Calculated properties

formula & case & method & remark & ΔE(singlet → triplet) excluding zero-point energy [eV] \\
\hline
gaseous ZrEtCl2⁻ & singlet, rearranged, anion of: dichloro(ethyl)zirconium & r²SCAN-D4//ωB97X-D3(BJ) & a ground state's spin is unsure & 0.02 \\
gaseous VOBr2⁺ & singlet, cation of: dibromooxovanadium & B2GP-PLYP-D3(BJ)//ωB97X-D3(BJ) & - & 1.54 \\
gaseous CBrI & name: bromoiodomethylene & B2GP-PLYP-D3(BJ)//ωB97X-D3(BJ) & - & 0.45 \\
gaseous Mo(allyl)(CO)2⁺ & singlet, cation of: (allyl)dicarbonylmolybdenum & B2GP-PLYP-D3(BJ)//ωB97X-D3(BJ) & - & 0.48 \\
gaseous CMe2 & name: dimethylcarbon & B2GP-PLYP-D3(BJ)//ωB97X-D3(BJ) & a ground state's spin is unsure & 0.00 \\
gaseous Rh(O)H2⁻ & singlet, anion of: dihydridooxorhodium & PBE0-D3(BJ)//ωB97X-D3(BJ) & - & 0.13 \\
gaseous IrOBr4⁺ & singlet, rearranged, cation of: tetrabromooxoiridium & B2GP-PLYP-D3(BJ)//ωB97X-D3(BJ) & - & 0.59 \\
gaseous RhCl2(OH) & name: dichloro(hydroxo)rhodium & B2GP-PLYP-D3(BJ)//ωB97X-D3(BJ) & a ground state's spin is unsure & 0.19 \\
gaseous TiF2(OH)⁻ & singlet, anion of: difluoro(hydroxo)titanium & ωB97M-V//ωB97X-D3(BJ) & - & 0.15 \\
gaseous VCl3(SMe)⁺ & singlet, cation of: trichloro(methanethiolato)vanadium & B2GP-PLYP-D3(BJ)//ωB97X-D3(BJ) & - & 1.58 \\
gaseous PBr2⁻ & singlet, anion of: phosphorus dibromide & r²SCAN-D4//ωB97X-D3(BJ) & - & 0.05 \\
gaseous Hf(NCO)⁺ & singlet, cation of: (isocyanato)hafnium & ωB97M-V//ωB97X-D3(BJ) & spin-contaminated & 0.48 \\